Computed values

## In-Ga-O in the amorphous phase (In:Ga at. ratio 1:2), O atom (bonded to 3 Ga; 3.41 Å from the defect) at interstitial H (charge -1; as H on metal; nearest metals Ga at 1.5 Å, In at 2.7 Å, Ga at 2.8 Å, Ga at 3.5 Å and Ga at 3.6 Å)
LAK on r2SCAN geometries results
remark: such values missed their lab check; a learned potential made the glass; usually not the lowest form at this charge; includes a lasting rearrangement of the glass
¹⁷O quadrupole coupling C_Q (eQV_zz/h): 5.96 MHz

## amorphous In-Ga-Zn oxide (In:Ga:Zn = 1:1:2), O atom (bonded to 1 In, 1 Ga and 1 Zn; 2.78 Å from the defect) at an O vacancy with one H 2.1 Å away (charge -1; as H on metal; the missing O was bonded to 2 Ga and 1 Zn; the metals nearest to the vacant site are Ga at 1.4 Å, Ga at 1.4 Å, Zn at 2.1 Å, In at 3.1 Å and Zn at 3.1 Å)
r2SCAN results
remark: such values missed their lab check; a learned potential made the glass; metals trap two of the electrons, and in HSE06 such forms are almost never as stable as charge +1
¹⁷O quadrupole coupling C_Q (eQV_zz/h): 5.16 MHz
η_Q: 0.64

## a-In–Ga–Zn–O with cation ratio In:Ga:Zn = 5:1:6, O atom (bonded to 1 In and 3 Zn; 3.09 Å from the defect) at an O vacancy (charge 0; the missing O was bonded to 1 In, 1 Ga and 2 Zn; nearest metals Ga at 1.4 Å, Zn at 1.6 Å, Zn at 1.7 Å, In at 2.7 Å and Zn at 3.3 Å)
r2SCAN results
remark: such values missed their lab check; a learned potential made the glass
¹⁷O quadrupole coupling C_Q (eQV_zz/h): -1.78 MHz
η_Q: 0.62

## a-In–Ga–Zn–O with cation ratio In:Ga:Zn = 10:1:1, O atom (of a hydroxyl; neighbours In at 2.23 Å (which has 6 O), In at 2.26 Å (6 O), In at 2.48 Å (6 O); H at 0.977 Å; 0.98 Å from the defect) at interstitial H (charge -1; as a hydroxyl; nearest metals In at 2.4 Å, In at 2.7 Å, In at 2.8 Å, Ga at 2.9 Å and In at 3.4 Å)
LAK on r2SCAN geometries results
remark: such values missed their lab check; a learned potential made the glass; the structure isn't a minimum in HSE06; it may ionize in a larger cell; metals trap two of the electrons, and in HSE06 such forms are almost never as stable as charge +1; includes a lasting rearrangement of the glass
¹⁷O quadrupole coupling C_Q (eQV_zz/h): -5.24 MHz
η_Q: 0.61